DFT results

crystal & symmetry & case & method & remark & result \\
\hline
Nd5Ir3 & P4/ncc & - & revTPSS & 4f moments left out & magnetic moment per atom 0.00 μB/atom \\
Ga8P8TeSe31 & P1, no. 1 & - & optB86b-vdW & - & magnetic moment per atom 0.00 μB/atom \\
Pb2TeS & R-3m & - & DFT-r2SCAN & - & minimum anti-site pair energy 3.11 eV \\
NiIn24As7Se48 & P1, no. 1 & - & r2SCAN+rVV10 & the magnetic order is undecided & maximum magnetic moment on an individual atom 0.82 μB; spontaneous magnetization 0.01 T; E(lowest non-FM order) − E(FM) 0.0 meV per magnetic atom \\
Cu3Au-type Pt3Zn & - & - & r2SCANh & - & computed E_g 0.00 eV \\
Tb3CuGeSe7 & P6_3, no. 173 & - & DFT-HSE06 & 4f levels left out & computed E_g 2.10 eV \\
Mn3CoSi4 (manganese cobalt silicide) & R3, no. 146 & neutral cobalt vacancy, μ_Co at the Co-rich limit & DFT-r2SCAN & - & formation energy 1.54 eV \\
CdZnSi2As4 & I-4, no. 82 & - & r2SCAN+rVV10 & - & shear elastic modulus 41 GPa; Young's modulus E 103 GPa \\
Bi3Nb12VO36 & P1 & (10-1) surface & DFT-r2SCAN & - & E_surf 0.87 J m⁻² \\
In7GaSb8 (indium gallium antimonide) & F-43m, no. 216 & - & HSE06+D3 & - & magnetic moment per atom 0.00 μB/atom \\
intermetallic Hf2NiAl3 & R-3m, no. 166 & (11-20) surface plane, non-spin-polarized & DFT-r2SCAN & - & E_surf 2.09 J m⁻² \\
GaTi8N4 & I4/m & dilute Al solute & DFT-r2SCAN & - & enthalpy of dissolution per Al atom -1.02 eV; solution enthalpy ΔH_sol of Al at the solid solubility limit -0.24 eV; change in supercell volume due to one Al atom 0.9 Å3 \\
Ag2HgGeSe4 & I-42m, no. 121 & (100) surface plane & DFT-r2SCAN & on the second side of (100), next to Se & ΔE‡_diss from H2(g) (r²SCAN) 0.547 eV; H2 dissociation TS energy (r2SCAN) 0.55 eV; dissociative chemisorption energy of H2 with fragments on neighbouring sites at the r²SCAN level 0.17 eV \\
sulvanite-type Cu3VSe4 & - & substitutional nickel on the copper site & the study of a defect (r2SCAN, along one configuration coordinate) & - & width of the acceptor-related luminescence band at room temperature 0.14 eV \\
CaV2O6 (calcium vanadium oxide) & C2/m, no. 12 & - & DFT-r2SCAN & - & density 3.10 g/cc; decomposition energy (negative if stable) -12 meV atom⁻¹; atomisation energy per atom 5.98 eV per atom \\
Zn2VO4 (zinc vanadium oxide) & Imma, no. 74 & (001) surface plane & r2SCAN+U & - & E_ads(H) on an anion -0.14 eV \\